First-principles data

We ran DFT-PBEsol on the tetragonal Cu2 Pd1 Y3(101) surface (P4/mmm) (9.8 Å thin film) and found that its average DOS within approximately ±0.2 eV of the Fermi level is 0.944 states/eV per atom.
We ran WC on the (110) surface of ScVFe2 (P4/mmm) (10.3 Å film) and found that its average DOS within approximately ±0.2 eV of the Fermi level is 0.926 states/eV per atom.
We ran DFT-PBEsol on the trigonal Co2 Cu1 Ni2(10-10) surface (P-3m1) (8.5 Å thin film) and found that its average DOS within approximately ±0.2 eV of the Fermi level is 1.097 states/eV per atom, its spin polarization near the Fermi level is -67.63 % and its maximum site-projected spin moment is 1.925 μB.
We ran GAM on the (11-20) surface of La2RhPtP2 (P-6m2) (8.3 Å film) and found that its average DOS within approximately ±0.2 eV of the Fermi level is 0.631 states/eV per atom.
We ran r²SCAN+D3(BJ) on the trigonal Al6 Cu3 Rh1(11-20) surface (P3m1) (6.2 Å thin film) (remark: doubtful) and found that its average DOS within approximately ±0.2 eV of the Fermi level is 0.304 states/eV per atom.
We ran rev-vdW-DF2 on the (10-10) surface of MgHfAs2 (R-3m) (6.6 Å film) and found that its average DOS within approximately ±0.2 eV of the Fermi level is 0.411 states/eV per atom.
We ran DFT (r2SCAN) on a slab model of the (001) surface of In2 Mg5 Sn2 (around 12 Å in thickness, indices relative to the ordered structure's axes) (remark: doubtful) and found that its average DOS within approximately ±0.2 eV of the Fermi level is 0.358 states/eV per atom.
When the tetragonal Ag4 Cu1 Zn5(110) surface (P4/mmm) (8.4 Å thin film) is calculated with hybrid DFT (HSE06) (remark: doubtful), the average DOS within approximately ±0.2 eV of the Fermi level is 0.184 states/eV per atom.
When monoclinic Co2 Ni6 Pd1 (C2/m) is calculated with DFT (r2SCAN), the average DOS within approximately ±0.2 eV of the Fermi level is 1.024 states/eV per atom, the spin polarization near the Fermi level is -75.26 % and the maximum site-projected spin moment is 1.965 μB.
When the orthorhombic Ge1 La1 Pt2(100) surface (Pnma) (11.4 Å thin film) is calculated with optPBE-vdW, the average DOS within approximately ±0.2 eV of the Fermi level is 0.568 states/eV per atom.
We ran DFT-PBEsol on the tetragonal Au1 Pt1 Ti1(101) surface (P4/nmm) (9.3 Å thin film) and found that its average DOS within approximately ±0.2 eV of the Fermi level is 0.730 states/eV per atom.
When the tetragonal Nb6 Pd1 V1(100) surface (I4/mmm) (6.9 Å thin film) is calculated with DFT (r2SCAN), the average DOS within approximately ±0.2 eV of the Fermi level is 1.169 states/eV per atom.
When the rhombohedral As2 Ba1 Cu4(10-10) surface (R-3m) (6.0 Å thin film) is calculated with MS-PBEl, the average DOS within approximately ±0.2 eV of the Fermi level is 0.325 states/eV per atom.
We ran hybrid DFT (HSE06) on the rhombohedral ordered SrMg0.5Zn0.5(11-20) surface (R3m) (9.5 Å thin film) and found that its average DOS within approximately ±0.2 eV of the Fermi level is 0.860 states/eV per atom.
When the hexagonal Ag1 Sn1 Y1(10-10) surface (P63mc) (8.1 Å thin film) is calculated with DFT (r2SCAN), the average DOS within approximately ±0.2 eV of the Fermi level is 0.453 states/eV per atom.
We ran hybrid DFT (HSE06) on a slab model of the (100) surface of C1 Ca1 N1 Ni1 (about 9 Å thick, orientation given in the ordered crystal's axes, with lead in place of the outermost calcium) (remark: doubtful) and found that its average DOS within approximately ±0.2 eV of the Fermi level is 0.208 states/eV per atom.
When the (111) surface of L12 ZrAl3 (Pm-3m) (9.4 Å film) is calculated with DFT-PBEsol, the average DOS within approximately ±0.2 eV of the Fermi level is 0.358 states/eV per atom.
We ran DFT (r2SCAN) on the tetragonal Co4 Mg1 Sn6(001) surface (I-42m) (4.7 Å thin film) (remark: doubtful) and found that its average DOS within approximately ±0.2 eV of the Fermi level is 0.980 states/eV per atom.
When a slab model of the (10-11) surface of Au4 Ga2 In1 (about 11 Å thick, orientation given in the ordered crystal's axes, with silicon in place of the outermost gallium) is calculated with DFT (r2SCAN), the average DOS within approximately ±0.2 eV of the Fermi level is 0.339 states/eV per atom.
We ran DFT-PBEsol on a (001) film of ZrGa2Al3 (about 12 Å thick (on the ordered crystal's own axes)) and found that its average DOS within approximately ±0.2 eV of the Fermi level is 0.350 states/eV per atom.
When the cubic Co1 Mg1 Rh1 Si1(110) surface (F-43m) (6.2 Å thin film) is calculated with vdW-DF3-opt2, the average DOS within approximately ±0.2 eV of the Fermi level is 0.696 states/eV per atom.
We ran DFT-PBEsol on the monoclinic ordered Zr0.5Ti0.5MoC2(010) surface (C2/m) (6.2 Å thin film) and found that its average DOS within approximately ±0.2 eV of the Fermi level is 0.549 states/eV per atom.
When the orthorhombic C1 V3(010) surface (Pnma) (16.4 Å thin film) is calculated with r²SCAN+rVV10, the average DOS within approximately ±0.2 eV of the Fermi level is 0.825 states/eV per atom.
We ran hybrid DFT (HSE06) on the (110) surface of Nb3SiN (Cmcm) (6.3 Å film) and found that its average DOS within approximately ±0.2 eV of the Fermi level is 0.405 states/eV per atom.